Calculated properties

B-doped Σ9 (114)[1-10] symmetric tilt grain boundary in bcc W (solute concentration at the boundary of 1 atom/0.85 nm²) was studied in r2SCAN (remark: not checked against measurements), where its E_seg^FS (interstitial site in bulk W → most stable site on either fracture surface, negative = bound) equals -3.85 eV.
Within HSE06-D3(BJ)//r²SCAN+rVV10, the reaction Zn* + PMe3(g) → Zn(PMe3)* at a top Zn atom (originally bonded to 4 F and 1 O) on fluorinated w-ZnO(10-10) (11.9 F/nm²) (1.34 nm^2 surface supercell) (remark: not checked against measurements; a state may be metastable; the surface is metastable, as it has a lower form) is found to have a ligand uptake energy (negative = exothermic) of -1.28 eV.
fcc copper bicrystal with a Σ3 [1-10] asymmetric tilt boundary joining (7 7 -11) and (-5 -5 13) planes was studied in RPBE (remark: not checked against measurements; a lower structure may exist), where its W_sep equals 2.05 J/m2.
the gas-phase dissociative ionization e⁻ + TaI2 → TaI + I⁺ + 2 e⁻ was studied in ωB97M-V//ωB97X-D3(BJ) (remark: not checked against measurements; includes a large, rough spin-orbit shift; a ground state's spin is unsure), where its thermodynamic threshold (T = 0 K) equals 14.18 eV.
Within HSE06, Sn on Si's site next to a vacancy of Si in diamond cubic Si (Fd-3m) (net spin 1 μB at charge +1 and 2 μB at charge 0) (remark: it has rearranged away from the named sites; the spin is unsure; such barriers missed their lab check, and real ones can be far lower) is found to have an Eb (Marcus), hole capture, q = 0 of 0.21 eV.
The reaction N-HfCl3* + N2H4 → N-HfCl2(NHNH2)* + HCl (co-reactant's ligand exchange; following N-H* + HfCl4 → N-HfCl3* + HCl; the grafted Hf is bonded to one N and three NH2 of the surface) on (0001) surface of β-Si₃N₄ covered by 6.0 NH₂ and 6.0 NH per nm² (periodic surface cell, 1.50 nm²) was studied in HSE06-D3(BJ)//r²SCAN+rVV10 (remark: r2SCAN+rVV10 missed its lab check on barriers; a higher saddle may lie on the way), where its energy barrier measured from an intermediate equals 1.18 eV, its energy of the transition state above the separated reactants equals 0.50 eV, its reverse barrier from an intermediate equals 1.10 eV and its energetic span of the reaction path, desorption included (largest rise from any state to a later one) equals 1.70 eV.
Within r²SCAN-D4/SMD//B3LYP-D4, aqueous-phase Si–H hydrolysis of SiH₂F-H by H2O (associative route in pure H₂O, 3 explicit waters in addition to the reactants) (remark: this method missed its lab check) is found to have a G(reactant complex) − G(separated reactants) at 25 °C of 20.8 kJ mol⁻¹, a Gibbs free energy of the first intermediate (adduct) relative to the separated reactants at 25 °C of 16.9 kJ mol⁻¹, a Gibbs free energy of the second intermediate (adduct) relative to the separated reactants at 25 °C of 51.7 kJ mol⁻¹, a Gibbs energy of the third transition state relative to the separated reactants (Si-H breaks and H transfer, 25 °C) of 51.1 kJ/mol and a ΔG of the product complex vs. separated reactants (25 °C) of -75.7 kJ mol⁻¹.
Within HSE06 on r²SCAN+rVV10 geometries, 2H-phase WS₂ (P63/mmc) with 2.08% As-for-S substitution (dopant concentration 7.7×10²⁰ cm⁻³) (layered bulk, neutral dopants in a periodic supercell, undoped r2SCAN+rVV10 lattice parameters, without SOC) (remark: not checked against measurements) is found to have a valence band maximum minus Fermi energy for the pristine crystal with an equal number of holes in the rigid-band picture of 0.454 eV and a g(EF) of the undoped host in the rigid-band model at equal hole concentration of 2.9e+21 per eV per cm³.
The reaction Si-O + H2 → Si-H + H-O of one molecule with one Si-O bond in amorphous SiOCN (hydrogen content 11 at.%, cell composition Si₄₀O₄₀N₁₈C₁₀H₁₄) (at one 1.63 Å bond picked as typical, with the attacked Si bonded to 2 O, 1 N and 1 C, and the leaving O to 2 Si at an angle of 126° to the bond, in the product) was studied in r²SCAN+rVV10 (remark: the glass is a bond-switching model; the attacked bond doesn't fully break), where its Si–O distance (attacked atom to leaving atom) equals 1.97 Å, its d(Si–H) between the attacked atom and the attacking atom from the molecule equals 1.49 Å, its d(H_attacking–H_transferred) equals 1.97 Å and its leaving O–transferred H separation equals 0.99 Å.
The reaction OH(surface) + HCl(g) → Cl(surface) + H2O(g) on fully Si–OH terminated 4H-SiC(0001) (one OH per top Si) after Cl replaces 3.1 × 10¹⁴ OH per cm² (0.98 nm^2 surface supercell) was studied in (RPA+rSE)@PBEsol//r²SCAN+rVV10 (remark: r2SCAN+rVV10 missed its lab check on metals; on the hexagonally stacked one of this polytype's two terraces; the starting surface has a lower form), where its cumulative average reaction energy up to this coverage, starting from zero equals 0.42 eV.
A P atom (bonded to 3 H, and to Ti of the surface) of intact adsorbed PH3 on bare C54-TiSi2(001) (coverage 0.64 per nm²) was studied in r²SCAN ΔSCF on r²SCAN+rVV10 geometries (remark: its lab check passed, but had no case like this; the thin slab distorts; the surface is metastable, as it has a lower form; at best metastable, as a reacted form is lower), where its P 2p3/2 binding energy (referenced to the Fermi level, calibrated to one measured line) equals 131.12 eV.
wurtzite-structure AlN containing 16.7 at.% magnesium and 16.7 at.% hafnium relative to total cations ((0001) film, +1% epitaxial strain, one Al₃₂Mg₈Hf₈N₄₈ SQS supercell, single-domain state) was studied in r²SCAN+rVV10 (remark: this method missed its lab check), where its piezoelectric strain coefficient d33,f of a clamped thin film, normal to the film plane equals 13.26 pm/V.
the first intermediate in the aqueous cleavage of the Si-N bond of Si(NHSiH3)2F-NHSiH3 (a cluster model of silicon nitride) by H2PO4⁻ (3 further explicit waters, etchant at 1 mol/L, associative path; at this point: adduct) was studied in B3LYP-D4/C-PCM, where its internuclear distance of the scissile Si–N bond to the leaving group equals 1.757 Å, its Si–O bond distance (new bond) equals 1.856 Å and its angle subtended at the central atom by the added group and the leaving group equals 90 degrees.
Within PBEsol on r²SCAN geometries, a Cu substitutional on B in TiB$_{2}$ (P6/mmm) (remark: not checked against measurements; may not be converged with the cell's size) is found to have a heat of solution of copper (references: bulk Cu and bulk B) of 3.63 eV.
An O atom (bonded to 1 Ga and 2 Zn at 1.78 to 1.96 Å) in amorphous Ga-Zn oxide (Ga:Zn = 1:2) (defect-free, quenched sample 2) was studied in r2SCAN (remark: such values missed their lab check; a learned potential made the glass), where its C_Q (e²qQ/h) of ¹⁷O equals 5.51 MHz and its asymmetry parameter η of the electric field gradient tensor equals 0.40.
Mo_In in bixbyite diindium trioxide (indium site having 6 oxygen neighbours, mean distance 2.19 Å, excess of spin-up over spin-down worth 1 μB at charge +2 and 2 μB at charge +1, charge +2 relaxed to a metastable form) was studied in HISS (remark: such barriers missed their lab check, and real ones can be far lower), where its Eb (Marcus), electron capture, q = +2 equals 0.00 eV.
Within LDA, an α-In2Se3-type monolayer of In2Se3 (at -1% biaxial strain, in a form with sixfold metals and the middle anion moved towards a lower metal, on the polar form's lattice) (remark: not checked against measurements) is found to have an energy relative to the polar phase of -43.02 meV per 5-atom cell.
Within rev-vdW-DF2, the reaction MoI3* → MoI2* + I* on Mo/Si-terminated tetragonal MoSi2(110) (remark: the saddle has no imaginary mode on a rigid slab) is found to have a r(Mo···I) of the scissile bond in the transition structure of 5.69 Å, a net QTAIM charge on the adsorbate in the transition state of -0.87 e and a zero-point energy correction to the forward activation energy of -0.01 eV.
Within RPBE-D3//r²SCAN+rVV10, WF₆ on bare, buckled-dimer Si₀.₅Ge₀.₅(100) with p(2×2) periodicity (coverage 0.82 per nm², reacted: split into WF5 (on Ge and Si) and F (on Si), 1 W-F bond opened) (remark: the same calculation in r2SCAN+rVV10 missed its lab check; one random arrangement of the alloy; other products may be lower) is found to have an adsorption energy of the reacted state relative to the gas-phase molecule (negative if exothermic) of -1.40 eV.
The reaction [CHO2]* + Ru(tmm)(CO)3 → [CHO2]Ru(tmm)(CO)2* + CO (Ru(tmm)(CO)3 = tricarbonyl(trimethylenemethane)ruthenium) at a full inhibitor layer of HCOOH (bound by HCOOH + OH* → CHO2* + H2O; 4.1 per nm²) on amorphous SiO₂ with 4.1 OH/nm² (in-plane cell area 1.45 nm², pressure of the gas 10 Pa) was studied in transition-state theory on r²SCAN+rVV10 (remark: not checked against measurements; an unconfirmed saddle; one patch of a glass that a learned potential made; the separated products may be too high; the slab has a lower form; with estimated vibrations), where its log10 of the net rate per site in s⁻¹ at 150 °C, ignoring competing reactions equals -18.9, its log10 of the net rate per site in s⁻¹ at 250 °C, ignoring competing reactions equals -15.6 and its log10 of the net rate per site in s⁻¹ at 350 °C, ignoring competing reactions equals -13.4.
breakdown of SiF(CH₃)₃ already adsorbed on iridium (111) into SiF(CH₃)₂* and CH₃* was studied in RPBE//rev-vdW-DF2 (remark: not checked against measurements), where its reaction energy with each species adsorbed separately equals -0.42 eV.
Within r²SCAN-D4/SMD//B3LYP-D4 with no outer waters, the reaction [Hf(OH)₂(H₂O)₆]²⁺ + NH₂OH ⇌ [Hf(NH₂O)(OH)(H₂O)₅]²⁺ + 2 H₂O in aqueous solution (ligand, in any protonation state: hydroxylamine) (remark: not checked against measurements, and ωB97M-V/SMD's mean absolute error on binding constants is 8.1 log units) is found to have a logarithm of the equilibrium constant (log_10 K) at 25 °C of 7.0.
the gas-phase reaction BH2(OEt) → BH2 + OEt was studied in PBE0-D3(BJ) (remark: not checked against measurements), where its bond dissociation enthalpy (BDE) at 298 K equals 566.3 kJ mol⁻¹ and its ΔS_rxn at 298 K and 1 bar equals 170 J/(mol K).
the reaction H2* → 2 H* on Mo(110) precovered with 8.0 H per nm² (1.12 nm² cell) was studied in RPBE//rev-vdW-DF2, where its reverse reaction barrier with respect to separately adsorbed products equals 0.99 eV, its Ea,app (from the gas-phase reactant) equals -0.02 eV and its transition-state energy relative to that on the clean surface, both referenced to the gas phase equals 0.12 eV.
Within rev-vdW-DF2//r²SCAN+rVV10, the etch step HCl(g) → Cl (on 1 Cu) + H (on 1 O) (HCl splitting its H-Cl bond, starting over Cu and O) on clean Cu₂O(111) surface (supercell cross-section 1.24 nm²) (remark: not checked against measurements; the surface is metastable, as it has a lower form) is found to have a reaction energy ΔEr (product relative to isolated reactants) of -1.62 eV.
Within r²SCAN+rVV10, Gd,F-codoped polar orthorhombic HfO₂ (Pca2₁) with Gd on 3.12% of cation sites and F on 1.56% of anion sites (fully relaxed, single Hf₃₁GdO₆₃F SQS) (remark: not checked against measurements) is found to have a BH of 225 GPa and a VRH shear modulus of 118 GPa.
An O atom (bonded to 1 In, 1 Ga and 2 Zn at 1.88 to 2.45 Å) in amorphous InGaZnO4 (defect-free, quenched sample 3) was studied in LAK on r²SCAN geometries (remark: such values missed their lab check; a learned potential made the glass), where its C_Q (e²qQ/h) of ¹⁷O equals 1.74 MHz.
An O atom (bonded to 3 In; 3.20 Å from the defect) at an O vacancy holding one H (charge +1; as H on metal; the missing O was bonded to 3 In and 1 Zn; nearest metals Zn at 1.9 Å, In at 2.1 Å, In at 2.5 Å, In at 2.6 Å and Zn at 3.5 Å) in amorphous oxide with a metal composition of In:Ga:Zn = 2:1:1 was studied in HSE06 on r²SCAN geometries (remark: such values missed their lab check; a learned potential made the glass), where its C_Q (e²qQ/h) of ¹⁷O equals 5.65 MHz.
an isolated system of one neutral magnesium atom and one neutral germanium atom (lowest electronic state found, unrestricted calculation) was studied in scalar-relativistic ωB97M-V (remark: unlike r2SCAN's), where its number of excess majority-spin electrons at a distance of 0.9 Å equals 0.00.
a wurtzite GaN(0001) film sandwiched between N-terminated HfN(111) electrodes under short-circuit conditions (single-domain film of 8 cation layers, sharp interfaces, rocksalt HfN electrodes strained to the film lattice) was studied in r²SCAN+rVV10 (remark: not checked against measurements; an electrode reconstructed; sensitive to the k-mesh; a band edge is near the Fermi level in r2SCAN+rVV10, so carriers may spill into the film), where its E⊥ in the film (normal to the film plane, negative if opposing P) equals 2.1 MV/cm.
Within B2GP-PLYP-D3(BJ)//ωB97X-D3(BJ), the gas-phase dissociative electron attachment e⁻ + AlH3(NEtMe2) → AlH2(NEtMe2)⁻ + H (remark: not checked against measurements) is found to have a thermodynamic threshold (T = 0 K) of 3.55 eV.
Within RPBE, Al_Co in cobalt disilicide (Fm-3m) (remark: not checked against measurements) is found to have a defect formation energy relative to the lowest-energy Al site at the Co-rich limit where a native defect becomes spontaneous of 1.75 eV, a defect formation energy relative to the lowest-energy Al site at the Si-rich limit where a native defect becomes spontaneous of 0.39 eV and a relative formation energy of Al (most stable site = 0) at chemical potentials midway between the two limits of 1.07 eV.